Computed values

Compound  System  Functional  Remark  Reaction energy (from the most strongly bound state found to the separated products) [eV]
5-fold site on the GaF₃(011̄2) surface  ligand transfer F* + AlCl3 → Cl* + AlFCl2, which hands Cl to a top Ga atom (originally bonded to 5 F), 2.01 nm² slab cell  r²SCAN+rVV10  not checked against measurements; the ligand ends on another atom  2.69